{"compound": "ordered ZnS0.5Se0.5", "space_group": "P3m1", "system": "(11-20) surface plane, slab thickness = 3.9 Å", "method": "SevenNet-l3i5 (machine-learned potential)", "surface energy [J/m2]": 0.27}
{"compound": "titanium nitride (TiN)", "system": "(110) surface plane, slab thickness = 6.0 Å", "method": "WC", "remark": "doubtful: it includes the strain energy of another functional's geometry", "surface energy [J/m2]": 3.13}
{"compound": "pilsenite (Bi4Te3)", "space_group": "R-3m", "system": "(11-20) surface, 6.7 Å film", "method": "PBEsol", "surface energy [J/m2]": 0.46}
{"compound": "NbNO", "space_group": "I4_1md", "system": "(100) surface plane, slab thickness = 5.9 Å", "method": "PBE", "remark": "doubtful: it includes the strain energy of another functional's geometry", "surface energy [J/m2]": 0.73}
{"compound": "NaMo3Se3", "space_group": "P63/m", "system": "(0001) surface, 9.0 Å film", "method": "PET-OMAD-S (machine-learned potential)", "surface energy [J/m2]": 1.02}
{"compound": "eta-Sn4Au", "space_group": "Ccce", "system": "(001) surface plane, slab thickness = 6.7 Å", "method": "PBE", "surface energy [J/m2]": 0.42}
{"compound": "rock salt ScC", "space_group": "Fm-3m", "system": "(001) surface plane, slab thickness = 9.3 Å", "method": "PBEsol", "surface energy [J/m2]": 1.50}
{"compound": "low quartz (SiO2)", "system": "(0001) surface plane, slab thickness = 7.4 Å", "method": "r²SCAN", "remark": "doubtful: it includes the strain energy of another functional's geometry", "surface energy [J/m2]": 2.51, "lab value": "SiO2 (quartz, P3121): mean surface energy 0.78 J/m² (powder)"}
{"compound": "PtTe2", "space_group": "P-3m1", "system": "(10-10) surface, 14.0 Å film", "method": "LDA", "remark": "doubtful: it includes the strain energy of another functional's geometry", "surface energy [J/m2]": 0.81}
{"compound": "Ga3PAs2", "space_group": "P63mc", "system": "(10-10) surface, 10.2 Å film", "method": "r²SCAN+D3(BJ)", "remark": "doubtful: it includes the strain energy of another functional's geometry", "surface energy [J/m2]": 0.81}
{"compound": "HfZrCrN3", "space_group": "I4mm", "system": "(110) surface, 6.7 Å film", "method": "PET-OMat-S (machine-learned potential)", "surface energy [J/m2]": 1.10}
{"compound": "CV2", "space_group": "P-3m1", "system": "(10-10) surface plane, slab thickness = 9.9 Å", "method": "PBEsol", "surface energy [J/m2]": 3.55}
{"compound": "In3PAs2", "space_group": "Imm2", "system": "(010) surface plane, slab thickness = 12.8 Å", "method": "PW91", "remark": "doubtful: it includes the strain energy of another functional's geometry", "surface energy [J/m2]": 0.49}
{"compound": "wurtzite AlAs", "space_group": "P63mc", "system": "(11-20) surface, 12.0 Å film", "method": "PW91", "remark": "doubtful: it includes the strain energy of another functional's geometry", "surface energy [J/m2]": 0.65}
{"compound": "Li-Sc compound LiSc", "space_group": "P4/nmm", "system": "(100) surface plane, slab thickness = 6.4 Å", "method": "r²SCAN", "remark": "doubtful: it includes the strain energy of another functional's geometry", "surface energy [J/m2]": 0.85}
{"compound": "ordered Sc0.6In0.4N", "space_group": "C2/m", "system": "(100) surface plane, slab thickness = 4.6 Å", "method": "PET-OMAD-S (machine-learned potential)", "surface energy [J/m2]": 2.43}
{"compound": "wurtzite GaSb", "space_group": "P63mc", "system": "(10-10) surface, 7.6 Å film", "method": "PET-OMat-S+D3(BJ) (machine-learned potential)", "surface energy [J/m2]": 0.59}
{"compound": "Co-Cu-Al compound CoCuAl2", "space_group": "Pmn2_1", "system": "(100) surface plane, slab thickness = 6.2 Å", "method": "PET-OMat-S (machine-learned potential)", "surface energy [J/m2]": 1.40}
{"compound": "Au-Zn compound Au3Zn", "space_group": "Pm-3m", "system": "(111) surface plane, slab thickness = 7.0 Å", "method": "PBEsol", "surface energy [J/m2]": 0.93}
{"compound": "InAlPSb", "space_group": "R3m", "system": "(11-20) surface, 4.2 Å film", "method": "PBEsol", "surface energy [J/m2]": 0.39}
{"compound": "hafnium zirconium nitride (Hf2Zr2N3)", "space_group": "R3m", "system": "(11-20) surface plane, slab thickness = 8.1 Å", "method": "PBE", "surface energy [J/m2]": 2.25}
{"compound": "Ru-Al compound RuAl2", "space_group": "I4/mmm", "system": "(100) surface plane, slab thickness = 6.2 Å", "method": "PBE", "remark": "doubtful: it includes the strain energy of another functional's geometry", "surface energy [J/m2]": 2.43}
{"compound": "C40 VSi2", "space_group": "P6_422", "system": "(0001) surface plane, slab thickness = 6.3 Å", "method": "PBEsol", "surface energy [J/m2]": 2.36}
{"compound": "scandium yttrium nitride (Sc2YN3)", "space_group": "P-3m1", "system": "(10-10) surface plane, slab thickness = 11.3 Å", "method": "PBEsol", "surface energy [J/m2]": 3.12}